DFT results

Task: estimate the rev-vdW-DF2 result for the band of the rock of CH3 bonded to C (mixed with the skeletal bend at N bonded to two C and Hf; skeletal bend at Hf bonded to three N and O; the 3rd highest in wavenumber of 3 such; one mode per cell) at the reacting site before the step O-H* + O-Hf(NEtMe)3* → (O)2Hf(NEtMe)2* + HNEtMe (earlier: Hf(NEtMe)4 binds at O-H and loses NEtMe as HNEtMe) on a-SiO2 surface at a coverage of 4.1 OH/nm² (cell area 1.5 nm²) (remark: such values missed their lab check in r2SCAN+rVV10; one small patch, and a learned potential made the glass).
Answer: harmonic wavenumber 432 cm-1

Task: estimate the HSE06-D3(BJ)//r²SCAN+rVV10 result for the reaction O-In(acac)2* + H2O → O-In(OH)(acac)* + Hacac (co-reactant's ligand exchange; following O-H* + In(acac)3 → O-In(acac)2* + Hacac; the grafted In is bonded to two O of the surface) on a-InGaZnO4 surface, OH coverage 6.9 nm⁻² (1.16 nm² surface cell) (remark: r2SCAN+rVV10 missed its lab check on barriers; a higher saddle may lie on the way; one patch of a glass that a learned potential made).
Answer: activation barrier (from the adsorbed state) 1.06 eV, transition-state energy (relative to the separated reactants) 0.12 eV, reverse barrier (from an intermediate) 0.14 eV and overall barrier (largest rise from any state to a later one, desorption included) 2.19 eV